Simulation summary

mercury platinum sulfide (HgPt2S3) (P-3m1) by HSE06 → theoretical band gap 0.00 eV
cadmium beryllium sulfide (Cd3BeS4) (Pmn21) by HSE06 → theoretical band gap 2.79 eV
La36WMo5O72 (P-1) by r2SCAN → theoretical band gap 2.78 eV
calcium indium iodide (CaIn2I8) (C2/m) by HSE06 → theoretical band gap 2.65 eV
Zn6VO4(PO4)3 (P1) by r2SCAN → theoretical band gap 3.81 eV
HoCu3Fe4O12 (Im-3) by r2SCAN (remark: 4f levels left out) → theoretical band gap 0.00 eV
zirconium oxide (Zr3O) (R32) by LDA → theoretical band gap 0.00 eV
Ba2ZnSi2O7 (C2/c) by an optimally tuned hybrid with spin-orbit coupling → theoretical band gap 7.50 eV
strontium zinc nitride (Sr2ZnN2) (I4/mmm) by HSE06 → theoretical band gap 1.68 eV
lanthanum tantalum nitride (LaTaN3) (P21/c) by G0W0 with spin-orbit coupling → theoretical band gap 1.24 eV
hafnium oxide (HfO2) (Pbcn) by HSE06 → theoretical band gap 6.40 eV [experiment: HfO2 (phase not stated): band gap = 5.8 eV]
Hg3In2Se6 (R3) by HSE06 → theoretical band gap 0.96 eV
barium yttrium sulfide (BaY2S4) (Pnma) by r2SCAN+rVV10 → theoretical band gap 2.09 eV
strontium hafnium tungsten oxide (Sr24Hf3WO32) (P4/mmm) by HSE06 → theoretical band gap 1.57 eV
magnesium gold hafnium oxide (Mg15AuHf8O32) (P1) by HSE06 → theoretical band gap 2.04 eV
Pd3Te4 (C2/m) by r2SCAN+rVV10 → theoretical band gap 0.00 eV [experiment: Pd1.5Te2 (alloy): band gap = 0 eV (a metal, no gap)]
iron scandium oxide (FeScO3) (Pnma) by r2SCAN → theoretical band gap 1.49 eV
Lu2CSe (R-3m) by HSE06 → theoretical band gap 0.19 eV
chalcopyrite CuGaTe2 (I-42d), no spin by HSE06+D3 → theoretical band gap 1.58 eV [experiment: CuGaTe2 (chalcopyrite, I-42d): band gap = 1.23 eV]
Cs24Pr7LuSb16O48 (P-3m1) by HSE06 (remark: 4f levels left out) → theoretical band gap 3.93 eV
ordered Mg0.75Zn0.25O (Cm) by DD-r2SCANH with spin-orbit coupling → theoretical band gap 6.07 eV
LaTeCl (Pnma) by HSE06 → theoretical band gap 1.54 eV
ordered YBi2Ta0.75Nb0.25O7 (P2/m) by G0W0 with spin-orbit coupling → theoretical band gap 2.58 eV
CIPS (CuInP2S6) (Cc) by HSE06 → theoretical band gap 2.69 eV
FeSb3C8N8H20F24 (P1) by HSE06 → theoretical band gap 3.72 eV
lithium copper indium telluride (LiCuIn2Te4) (I-4) by an optimally tuned hybrid with spin-orbit coupling → theoretical band gap 1.55 eV
KZn4As2P (P4/mmm) by HSE06 → theoretical band gap 0.67 eV
ordered BeCdSn2As0.125P3.875 (P1) by r2SCANh → theoretical band gap 1.66 eV
zirconium selenide (ZrSe3) (P21/m) by vdW-DF-cx → theoretical band gap 0.00 eV [experiment: optical gap = 1.25 eV (ZrSe3 type)]
CaBi2O6 (P-31m) by HSE06 → theoretical band gap 2.63 eV
lanthanum gadolinium oxide (La3GdO6) (Ia-3) by HSE06 → theoretical band gap 4.49 eV
InVO4-III by HSE06 → theoretical band gap 4.70 eV